Computed values

an N vacancy near the interface of Al2O3 on GaN(0001), 0.9 Å into the GaN from interface 2, the N face, (000-1), of GaN against Al2O3
functional: TASK
remark: one site in one model; includes a wider rearrangement of the stack; the defect moves or rebonds away from this site; an unsure charge correction; the same calculation in HSE06 missed its lab check
energy of the +3/+1 transition level relative to the valence-band edge of GaN: 0.89 eV

one Cl atom on free-standing graphene with a divacancy whose 4 rim atoms each carry one H
functional: RPBE-D3(0) on r2SCAN+rVV10 geometries
remark: barely checked against measurements
E_ads at the preferred site (vs. isolated atom, > 0 if bound): 1.31 eV
ΔE relative to ½ Cl₂, deepest site: -0.01 eV
deepest-site energy with respect to the adsorbed atom on the undefected layer: -0.32 eV

CH2C(N)NC adsorbed on Al/Ru-terminated RuAl(110)
functional: RPBE//rev-vdW-DF2
remark: the same calculation in rev-vdW-DF2 missed its lab check
formation energy E_f with respect to gaseous CH₄, NH₃ and H₂: 5.79 eV

triclinic Ge₄SeS₃ [P1̄, triclinic], Cl replacing S (Cl_S), ordered alloy, 3-fold Ge-coordinated 2i site, mean neighbor distance 2.44 Å, growth limit where the defect forms most readily, μ − μ(element) = -1.44 eV for Cl and -0.6 eV for S
functional: r2SCAN+rVV10 with HSE06 band edges
remark: not checked against measurements
formation energy at the VBM for charge state +1: 0.04 eV
formation energy at the VBM for charge state -1: 2.66 eV
defect formation energy E^f for a mid-gap Fermi level: 0.85 eV

zinc-blende SiGe [F-43m], interstitial vanadium (V, which isn't a vacancy), an ordered alloy, charge +1, spin 2, about Td symmetry, nucleus: V with 4 Si at 2.51 Å and 6 Ge at 2.80 to 2.82 Å, part of the defect and with the most spin
functional: r2SCAN on HSE06 geometries
remark: not checked against measurements; the ground state is unsure; a mean over unlike nuclei or directions
quadrupole coupling constant e²qQ/h for ⁵¹V: 0.00 MHz

initially clean Rh(100) after adsorption of 7.0 S atoms per nm², reaction H2S(g) → S(surface) + H2(g), 1.15 nm² surface cell
functional: RPBE//r2SCAN+rVV10
remark: r2SCAN+rVV10 missed its lab check; its electronic state is in doubt; r2SCAN+rVV10's magnetism here may be an artefact
mean energy of reaction for building up this coverage from zero: -2.15 eV

amorphous In-Ga-O with In:Ga = 1:1, O atom (bonded to 1 In and 2 Ga at 1.81 to 2.21 Å), melt-quench model no. 8, without defects
functional: r²SCAN
remark: such values missed their lab check; a learned potential made the glass
¹⁷O NMR quadrupolar coupling parameter C_Q: 5.83 MHz
asymmetry parameter of the nuclear quadrupole interaction: 0.26

(2×1)-reconstructed Si(100) surface with each dimer atom capped by a single H, etch step (*Si)2(*SiH)SiI + HI(g) → (*Si)(*SiH)SiI2 + *SiH (HI breaking the Si-Si back bond), 1.18 nm² surface cell
functional: HSE06-D3(BJ)//r2SCAN+rVV10 with a ωB97M-V cluster correction
remark: r2SCAN+rVV10 missed its lab check on barriers; a lower path may exist
E(TS) − E(adsorbed reactants): 1.72 eV
TS energy relative to isolated reactants: 1.52 eV
reverse barrier: 0.47 eV
overall E_a (max. rise from any state to a later state): 1.72 eV

a Si dangling bond (backed by three O) near the interface of SiO2 on Si0.75Ge0.25(001) strained to Si, 3.6 Å into the amorphous SiO2 from interface 2, total charge 0, reaction: Si-H + NH3 → Si-NH2 + H2
functional: HSE06 + transition-state theory with a kT/h prefactor
remark: one path at one site in one model; an end point may not be fully relaxed; the products have a lower arrangement; not checked against measurements
log10 of the backward rate constant in s⁻¹, including ZPE correction, at 125 °C: -8.0
log10 of the backward rate constant in s⁻¹, including ZPE correction, at 400 °C: 0.8

the reaction SiH3CH3* → CH3* + SiH3* on Ni/Si-terminated NiSi(111) precovered with 6.9 Cl per nm², 1.16 nm² cell
functional: r2SCAN+rVV10//rev-vdW-DF2
remark: the same calculation in rev-vdW-DF2 missed its lab check on clean surfaces' barriers; the barrier may be too high, as the path starts above the reactants' lowest state; the saddle has no imaginary mode on a rigid slab; the layer rearranges into a higher form than its reference, and a lower one may exist; the clean surface was searched harder than the layer; it binds differently on the clean surface
ΔE_TS relative to the clean surface (gas-phase reference for both): 0.81 eV

wurtzite ZnO [P63mc], N on O's site next to a vacancy of Zn, net spin 2 μB at charge -1 and 1 μB at charge -2
functional: HSE06 + one-dimensional multiphonon theory
remark: one charge is never the lowest (negative U); the carrier changes its orbital on the way; from an extrapolated curve; other routes probably dominate; depends on where the coupling is taken; such values missed their lab check badly, and real capture can be far faster
σ_p(T = 300 K) for direct multiphonon capture of a hole at a defect of charge -2: 8.7e-17 cm²
σ_p(T = 150 K) for direct multiphonon capture of a hole at a defect of charge -2: 5.6e-17 cm²
σ_p(T = 450 K) for direct multiphonon capture of a hole at a defect of charge -2: 1.7e-16 cm²
direct multiphonon hole capture coefficient at 300 K for the defect in charge state -2: 7.8e-10 cm³/s
E_a of the hole-capture cross-section σ_p(T) around 300 K (initial charge state q = -2): 0.04 eV

InSb (F-43m) with Ca replacing 3.12% of the In atoms (4.5×10²⁰ cm⁻³), non-SOC calculation, ordered array of charge-neutral dopants, undoped r2SCAN+rVV10 cell parameters
functional: HSE06 on r2SCAN geometries
remark: not checked against measurements
valence band maximum relative to the Fermi level in the undoped crystal with the same hole density and a uniform neutralising background: 0.205 eV

amorphous phase of In-Ga-Zn-O with 2:3:1 cation stoichiometry, Ga atom (with a share of the trapped electrons; neighbours O at 1.88, 1.90 and 2.01 Å; nearest metal Ga at 2.64 Å; 1.57 Å from the defect) at an O vacancy (charge 0; the missing O was bonded to 1 In and 2 Ga; nearest metals Ga at 1.6 Å, Ga at 1.6 Å, In at 2.3 Å, Ga at 3.5 Å and Ga at 3.8 Å)
functional: LAK ΔSCF on r2SCAN geometries
remark: not checked against measurements; a learned potential made the glass
Ga 2p core-level shift (CLS) from the mean Ga binding energy in the pristine film: 0.12 eV

an N vacancy with added 2 H near the interface of Si3N4 on the polar faces of GaN, 1.4 Å into the GaN from interface 1, the Ga face, (0001), of GaN against Si3N4
functional: HISS
remark: one site in one model; one charge is only metastable; its depth differs with its charge; the same calculation in HSE06 missed its lab check
energy of the +1/0 transition level relative to the valence-band edge of GaN: 4.09 eV

amorphous In-Ga-O with In:Ga = 3:1, Ga atom (bonded to 5 O; 2.29 Å from the defect) at interstitial H (charge -1; as a hydroxyl; nearest metals Ga at 2.3 Å, Ga at 2.4 Å, In at 2.8 Å, In at 3.0 Å and In at 3.1 Å)
functional: HSE06 on r2SCAN geometries
remark: such values missed their lab check; a learned potential made the glass; it may ionize in a larger cell; metals trap two of the electrons, and in HSE06 such forms are almost never as stable as charge +1
⁷¹Ga NMR quadrupolar coupling parameter C_Q: -15.7 MHz

TiAlN2 [I41/amd], Pd on Al's site, an ordered alloy
functional: r²SCAN
remark: not checked against measurements
heat of solution of palladium (references: bulk Pd and bulk Al): 4.72 eV

V2N [P-31m], In migration by the vacancy mechanism, on V's site, paired with a vacancy of V
functional: PBEsol on r2SCAN geometries
remark: the same calculation in r2SCAN missed its lab check
Q at fixed vacancy concentration: 2.34 eV

glassy Hf₂Si₂O₅N₂, reaction Hf-O + NH3 → Hf-NH2 + H-O of one molecule with one Hf-O bond, at one 2.24 Å bond chosen for a low-lying TS, where the attacked Hf has 6 O neighbors and the leaving O has 1 Si and 2 Hf, at 98° and 142° to the bond
functional: transition-state theory on r2SCAN+rVV10
remark: not checked against measurements; a learned potential made the glass; other bonds change too; includes the molecule's move from another atom, where it may react more easily; no tunnelling or back reaction
log₁₀ A (pre-exponential factor A in s⁻¹, with zero-point correction, 25 °C): 14.9
log₁₀ A (pre-exponential factor A in s⁻¹, with zero-point correction, 400 °C): 13.8
log₁₀ A (pre-exponential factor A in s⁻¹, with zero-point correction, 900 °C): 13.5

zinc blende GaAs, As–H complex (As_Ga–Hᵢ), charge 0, spin 1/2, about C3v symmetry, nucleus: Ga with 4 As at 2.44 to 2.46 Å and 1 H at 2.62 Å, 2.46 Å from the atom with the most spin, mean of 3 alike
functional: r2SCAN on HSE06 geometries
remark: this charge is never the stable one; the isotropic part lacks core polarization; in a test radical the isotropic part was over 25% off the all-electron value
gallium-69 contact hyperfine constant: -22.8 MHz
axial hyperfine coupling constant b of ⁶⁹Ga (with A∥ = a + 2b): -0.65 MHz

surface reaction N₂O_ads → N₂_ads + O_ads on Mo(110) with 4.5 × 10¹⁴ cm⁻² of preadsorbed N(CH₃)₂, surface cell area 1.12 nm²
functional: rev-vdW-DF2
remark: this method missed its lab check on clean surfaces' barriers; an adsorbed state may be short-lived; it may split as it lands; the barrier may be far too high, as the path may not begin at the reactant's lowest pose; the barrier may be far too high, as the top wasn't joined to the reactant; no saddle, as the path falls straight to the products
top of the proposed energy profile, referenced to the adsorbed reactant: 0.27 eV

Al(CH3CH(CH2)CH3)3 adsorbed on Al/Ni-terminated NiAl(110) precovered with 1.2 iPr-amd per nm², 1.64 nm² cell, iPr-amd: N,N'-diisopropylacetamidinate
functional: rev-vdW-DF2
remark: this method missed its lab check on clean surfaces; it may split as it lands
E_ads (negative if bound): -0.55 eV

amorphous phase of In-Ga-Zn-O with 2:1:3 cation stoichiometry, O atom (neighbours Zn at 2.06 Å (which has 4 O), Zn at 2.13 Å (5 O), In at 2.14 Å (5 O), In at 2.16 Å (6 O)), sample 4, generated by quenching, no defect introduced, smeared by 1 eV, energy axis anchored to the peak position measured for ZnO
functional: LAK with a full core hole on r2SCAN geometries
remark: such values missed their lab check; a learned potential made the glass
O K-edge absorption threshold (taken at a cross-section of 0.25 Mb): 531.03 eV
centroid energy of the O K-edge absorption spectrum between 528 and 548 eV: 538.38 eV
location of the 1st of 3 maxima in the O K-edge absorption cross-section: 532.4 eV
energy of the 2nd of 3 peaks in the O K-edge XANES: 538.0 eV
O K-edge XANES peak position (peak 3 of 3): 540.3 eV

initially clean α-MoO₃(010) surface after adsorption of 10.8 HBr molecules per nm², 1.29 nm² surface cell
functional: HSE06//r2SCAN+rVV10
remark: a rebuilt layer, which a real surface needn't reach; the slab may be too thin
vacuum level offset between the modified and unmodified surfaces (modified minus unmodified), referenced to the bulk-like region of the slab: -0.99 eV

SiO₂ on Si₀.₅Ge₀.₅(001) pseudomorphic to Si, O atom (bonded to 2 Si at 1.61 to 1.67 Å with an angle of 131°; 3.1 Å from the defect's centre; 1.5 Å into the amorphous SiO2 from the interface) at a Si dangling bond (backed by two Si and one Ge, a centre of the Pb family) (charge -1; 0.7 Å into the Si0.5Ge0.5 from the interface) in a stack
functional: PBEsol ΔSCF on HSE06 geometries
remark: atoms' shifts narrowly missed their lab check; one small model of the interface; the alloy is an ordered stand-in
O 1s XPS peak shift toward higher binding energy from the average position inside the amorphous SiO₂ before the defect is introduced: -1.41 eV
ΔE_init(O 1s) relative to the mean binding energy inside defect-free a-SiO₂: -0.52 eV
core-hole screening part of the oxygen 1s XPS peak shift from the mean position inside the defect-free amorphous SiO₂ layer: -0.89 eV